1. zinc-blende AlAs (F-43m), O on As's site next to Si on Al's site, charge 0, C3v symmetry: PBEsol at r²SCAN's lattice mean O–Al distance over 3 neighbors of the defect O atom in a 64-site cell with one k-point 1.895 Å, mean Si–As distance over 3 neighbors of the defect Si atom in a 64-site cell with one k-point 2.445 Å